First-principles data

Compound	Space group	System	Theory	Remark	Result
rhombohedral La3Ag2Al7	R-3m, no. 166	-	r2SCAN-L	doubtful: it includes the strain energy of another functional's geometry	formation energy -0.5 eV per atom
V3CrAl2C2	P3m1	-	DFT (LDA)	-	density of electronic states g(E) within roughly 0.2 eV on either side of the Fermi level 0.597 states/eV per atom
orthorhombic CsNa2H2F	Immm, no. 71	-	PBEsol+D3	-	calculated band gap E_g 2.6 eV
Y3PS2	P-3m1	-	BEEF-vdW	-	density of electronic states g(E) within roughly 0.2 eV on either side of the Fermi level 0.384 states/eV per atom
monoclinic La8RuIrPt2	P2/m, no. 10	neutral ruthenium-on-platinum antisite defect (Ru_Pt), cell size N_atoms = 24	DFT (PBEsol)	-	density of electronic states g(E) within roughly 0.4 eV on either side of the Fermi level 0.946 states/eV per atom
monoclinic LiAuP2	C2/m, no. 12	(010)-oriented surface, 14.5 Å slab	DFT (LDA)	doubtful: it includes the strain energy of another functional's geometry	surface energy 1.1 J/m²
orthorhombic iron disilicide	-	-	PBEsol+DMFT	-	maximum long-time d-shell magnetic moment in the paramagnetic phase 0.000 μB; largest instantaneous d-electron local moment 1.554 μB
tetragonal SrRh2Ga2	P4/nmm, no. 129	-	DFT (PBEsol)	-	elastic modulus C33 146.5 GPa; elastic modulus C44 35.98 GPa; ν (Hill average) 0.353; polycrystalline longitudinal sound velocity 4.475 km s⁻¹; shear sound speed (polycrystalline) 2.130 km s⁻¹; Debye temperature from elastic constants 269.1 K
rhombohedral Ga2S2Te	R-3m, no. 166	isolated sheet, 2 layers thick	r2SCAN+D3(BJ)	-	cleavage energy E_cl 0.3 J/m²
tetragonal NbSi7C8	P-4m2, no. 115	neutral niobium vacancy defect (Vac_Nb), 64-atom supercell, referenced to the pure elements	DFT (r2SCAN)	-	formation energy E_f 2.5 eV
LaAl3O6	C2/c	Y substituting for La, 1 in 4	AM05	doubtful: it includes the strain energy of another functional's geometry	energy of substitution 0.1 eV
triclinic Y6Sb2AsTe3	P-1, no. 2	neutral tellurium vacancy defect (Vac_Te) (site 2 of 2), 36-atom supercell, referenced to the pure elements	hybrid DFT (HSE06)	doubtful: it includes the strain energy of another functional's geometry	formation energy E_f 4.1 eV